Calculated properties

1. non-crystalline In–Ga–Zn oxide with [In]:[Ga]:[Zn] = 4:1:1, Zn atom (neighbours O at 1.90, 1.98 and 2.12 Å; H at 1.75 Å; nearest metal In at 3.04 Å; 1.75 Å from the defect) at interstitial H (charge -1; as H on metal; nearest metals Zn at 1.8 Å, In at 1.8 Å, Zn at 3.2 Å, Ga at 3.4 Å and Ga at 3.7 Å): HSE06 ΔSCF on r²SCAN geometries (remark: not checked against measurements; a learned potential made the glass; usually not the lowest form at this charge; includes a lasting rearrangement of the glass; without the cell's charged background, about 0.2 eV higher per unit of positive charge) EB(Zn 2p) − ⟨EB(Zn 2p, defect-free film)⟩ -0.03 eV
2. zinc-blende InP (F-43m), Mg on In's site next to interstitial H, charge 0, C3v symmetry, local vibrational mode: the highest of 8, mainly a stretch of P-H: RPBE at r²SCAN's lattice (remark: the cell may be too small) harmonic wavenumber for a supercell of 64 lattice sites with single-k-point sampling 2435 cm-1
3. an extra Ni atom in hydrogenated amorphous silicon carbide (SiC:H) with 42% H, charge +2, Fermi level at mid-gap, mean over cells' lowest sites: HSE06 on r²SCAN geometries (remark: not checked against measurements; the glass is a bond-switching model) E_sol (ref. free Ni atom) 0.32 eV
4. OOH on Ru(0001) + 1.9 chd/nm² precoverage, 1.59 nm² cell, chd: 1,3-cyclohexadiene: rev-vdW-DF2 (remark: this method missed its lab check on clean surfaces; an adsorbed state may be short-lived; a bond is so stretched that an adsorbate may be little more than its pieces; includes a transfer of charge that depends on the cell, and is probably overstated; the clean surface was searched harder than the layer; the clean surface's cell may differ in width) E_ads − E_ads(clean surface), positive if weaker 0.19 eV
5. hexagonal NTa (P-62m, hexagonal), In hopping between interstitial positions: PBEsol on r²SCAN geometries (remark: not checked against measurements; may not be converged with the cell's size) dissolution energy of In at the rate-limiting saddle point (reference: bulk indium) 14.29 eV
6. low quartz SiO2(10-10) with 7.6 vicinal silanols per square nanometre, etch step (*O)3SiF + HF(g) + NH3(g) → (*O)2SiF2 + *OH + NH3(g) (HF breaking the Si-O back bond, with NH3 as the proton's relay), computational cell spanning 1.31 nm² in the surface plane: r²SCAN+rVV10 (remark: the reference surface relaxed to a lower form) d(Si–F) of the new bond in the product 1.60 Å, d(O–H) of the new bond in the product 0.97 Å
7. (Y, W):Hf0.5Zr0.5O2, antipolar orthorhombic Pbca, Y/(all cations) = 6.25%, W/(all cations) = 3.12%, fully relaxed Zr15Hf14Y2WO64 supercell, one special quasi-random structure: r²SCAN+rVV10 cell volume normalized per cation site 33.50 Å3
8. SiO2 on Si0.75Ge0.25(001) biaxially strained to the Si lattice constant, O atom (bonded to 1 H at 1.05 Å and 2 Si at 1.72 to 1.73 Å; bonded to the added H; 4.2 Å into the amorphous SiO2 from the interface) at interstitial H (charge +1; 4.8 Å into the amorphous SiO2 from the interface) in a stack: r²SCAN ΔSCF on HSE06 geometries (remark: atoms' shifts narrowly missed their lab check; one small model of the interface; the alloy is an ordered stand-in) O 1s core-level shift with respect to the mean binding energy in the interior of a-SiO2 without the defect 2.88 eV
9. one-third dissociated H2S monolayer on zinc-blende ZnS(110) (one molecule per surface Zn, fragments SH and H), band of the torsion of SH bonded to Zn (mixed with the torsion of SH2 bonded to Zn; one mode per cell) at the reacting site before the step S-H* + HfCl4 → S-HfCl3* + HCl, cell covering 1.2 square nanometres: rev-vdW-DF2 (remark: less sure, as it couples to atoms that were held) harmonic frequency ω 437 cm-1
10. polar Pca2₁ phase of HfO2 doped with N on 3.12% of anion sites and compensated by vacancies on 1.56% of O sites, Hf32O61N2 cell, film with (001) orientation at -2% equibiaxial strain: r²SCAN+rVV10 ECN(Hf) 6.7, mean interatomic distance from Hf to its bonded neighbors 2.115 Å, ECN(O) 3.4, mean interatomic distance from O to its bonded neighbors 2.113 Å, ECN(N) 3.9, mean interatomic distance from N to its bonded neighbors 2.105 Å
11. a bilayer of SnSSe (Se-Sn-S from the bottom) on ZrSe2 sliding from AbC AbC to AbC BcA stacking, sites lettered from the bottom, anions in capitals, strained to a common lattice: DFT-LDA (remark: not checked against measurements) lattice parameter 3.702 Å
12. *Si2H6 → *SiH3SiH2 + *H on Mo(110) predosed with fluorine to 7.1 atoms nm⁻², 1.12 nm² of surface per periodic cell: harmonic transition-state theory on r²SCAN+rVV10//rev-vdW-DF2 (remark: the same calculation in rev-vdW-DF2 missed its lab check on clean surfaces' barriers; the layer rearranges into a higher form than its reference, and a lower one may exist; an adsorbate has partly split) base-10 logarithm of the per-site reverse rate constant in s⁻¹ at 300 °C and unit coverages 11.3